Calculated properties

crystal & space group & system & method & cleavage energy [J/m2] \\
\hline
Cd3Br4Cl2 & P-1 & sheet, 1 layer & PET-OMat-S+D3(BJ) (machine-learned potential) & 0.19 \\